Calculated properties

[PET-OMAD-S (machine-learned potential)] CaYTeSe (R3m), (11-20) surface, 8.4 Å film: surface energy = 0.8 J m⁻²
[r2SCAN+rVV10] ZrCoZnIn (#216), neutral C_{i}, pure-element reservoirs, 32-atom supercell (remark: doubtful: it includes the strain energy of another functional's geometry): ΔE_f = 1.3 eV
[r2SCAN+SOC] Ti4InSnC2 (#187), Al_{In}, site fraction 1/4: near-Fermi-level density of states (DOS, window half-width ≈ 0.4 eV) = 0.403 states/eV per atom
[HISS] NbPdGa (I4mm), (110) surface, 8.2 Å film (remark: doubtful: it includes the strain energy of another functional's geometry): surface energy = 2.0 J m⁻²
[DFT-r2SCAN] Mg4Ga2BiSbN8 (#6): G_VRH = 67.51 GPa, Hill-averaged Young's modulus = 173.5 GPa, enthalpy of mixing ΔH_mix from the Pmc21 end members Mg2GaSbN4 and Mg2GaBiN4 = 1.783 meV atom⁻¹, Voigt-Reuss-Hill Poisson ratio ν_VRH = 0.285, polycrystalline longitudinal elastic wave velocity v_l = 6.494 km s⁻¹, isotropic aggregate V_S = 3.561 km s⁻¹
[r2SCAN-L] Mg3ScPt12 (#123), neutral Mg_{Pt} (site 5 of 5), 32-atom simulation cell: near-Fermi-level density of states (DOS, window half-width ≈ 0.4 eV) = 0.688 states/eV per atom
[DFT-HSE06] SrCu2B2O6 (#140), Al_{B}, site fraction 1/8 (remark: not the ground state): length of lattice vector a = 9.070 Å, lattice constant c = 6.776 Å, average of the 3 shortest interatomic distances from the doping site = 1.677 Å, per-atom volume change ΔV/V_0 = 1.333 %
[DFT-r2SCAN] LaNiIn (P-62m), (10-10) surface, 6.4 Å film: near-Fermi-level density of states (DOS, window half-width ≈ 0.2 eV) = 0.763 states/eV per atom
[vdW-DF3-opt2] TaPdTe2 (#14), two-dimensional crystal, 2 layers thick: electron work function = 4.6 eV
[DFT (LDA)] TiZnIn2 (#123): near-Fermi-level density of states (DOS, window half-width ≈ 0.4 eV) = 0.440 states/eV per atom
[DFT-PBEsol] V3W3Mo (P-1), (100) surface, 9.2 Å film: near-Fermi-level density of states (DOS, window half-width ≈ 0.2 eV) = 0.774 states/eV per atom
[DFT-PBEsol] YRh2B2C (Fmmm): Θ_D (elastic) = 387.6 K
[DFT-PBEsol] KNO2 (#14), (001)-oriented surface, film thickness 16.8 Å: EA = 2.7 eV
[DFT-HSE06] Cd2Si2PAs3 (#5), S_{P}, site fraction 1/4 (remark: doubtful: it includes the strain energy of another functional's geometry): ΔE_sub = 0.8 eV
[DFT (LDA)] chalcopyrite AgAlSe2 (#122), P_{Se}, site fraction 1/16: net spin magnetisation per cell = 0.980 μ_B, largest local spin magnetic moment μ_spin = 0.459 μ_B
[PBEsol+DMFT] YRhPO (#129), (100)-oriented surface, film thickness 11.7 Å: largest screened d-shell local moment in the paramagnetic phase = 0.029 μ_B, largest instantaneous d-shell magnetic moment = 1.203 μ_B, m*/m_band = 1.046
[DFT-PBEsol] Fe5CoPt4 (#47): volume = 13 Å^3/atom
[MACE-MPA-0 (machine-learned potential)] SrGa3Al4 (P4/mmm), Sn substituting for Al, 1 in 16: ΔE_sub = 0.5 eV
[PET-MAD-S 1.6 (machine-learned potential)] HfNbCN (#156), (11-20)-oriented surface, film thickness 7.8 Å: surface energy = 3.2 J m⁻²
[DFT-PBEsol] NbIrCo (P63/mmc): near-Fermi-level density of states (DOS, window half-width ≈ 0.2 eV) = 0.775 states/eV per atom, G_VRH = 127.8 GPa, Hill-averaged Young's modulus = 334.6 GPa, elastic constant C11 = 485.1 GPa, elastic constant C12 = 242.8 GPa, elastic constant C13 = 157.1 GPa
[DFT-r2SCAN] BaAl2O4 (#182): computed band gap = 4.5 eV [expt.: BaAl2O4 (P63): band gap = 5.8 eV (approximate)]
[r2SCAN+SOC] SnSi5 (#36), neutral Sn_{i}, 36-atom simulation cell, Sn-rich chemical potentials (remark: doubtful: it includes the strain energy of another functional's geometry): ΔE_f = 1.7 eV
[DFT-HSE06] trirutile NiTa2O6, vanadium substitutional on Ta, site fraction 1/8 (remark: doubtful: it includes the strain energy of another functional's geometry): ΔE_sub = 2.7 eV
[DFT-PBEsol] In6PSb5 (C2/m), (110) surface, 7.9 Å film: EA = 4.1 eV
[rVV10] V2Se (#129), I_{Se}, site fraction 1/8: ΔE_sub = 1.2 eV
[DFT-PBEsol] NbPd9Ag2 (#123), Cd_{Ag}, site fraction 1/4: near-Fermi-level density of states (DOS, window half-width ≈ 0.4 eV) = 0.833 states/eV per atom
[DFT (LDA)] MgC2 (P42/mnm), (110) surface, 5.5 Å film: computed band gap = 3.0 eV
[r2SCAN+rVV10] 1T-PtSe2 (P-3m1), Al substituting for Pt, 1 in 9: length of lattice vector a = 3.722 Å, lattice constant c = 5.301 Å, average of the 6 shortest interatomic distances from the doping site = 2.526 Å, per-atom volume change ΔV/V_0 = -0.936 %
[rev-vdW-DF2] InSbSe (#6): volume = 33 Å^3/atom
[DFT-r2SCAN] Cr2RhN (#187), neutral v_{Cr}, 36-atom simulation cell: average outward movement of the atoms coordinating the defect site = 0.029 Å, greatest distance moved by any host atom = 0.139 Å
[optPBE-vdW] Y2Ir4GaGe3 (#115), neutral Ga_{Ir} (site 2 of 3), 30-atom simulation cell: near-Fermi-level density of states (DOS, window half-width ≈ 0.4 eV) = 0.542 states/eV per atom
[DFT-PBEsol] Ti2Pd2Ag (P4/mbm), (100) surface, 7.4 Å film: near-Fermi-level density of states (DOS, window half-width ≈ 0.2 eV) = 1.383 states/eV per atom